With r2SCAN+rVV10, we obtain for CoTaTe2 (P2_1/c) a formation enthalpy of -0.3 eV atom⁻¹.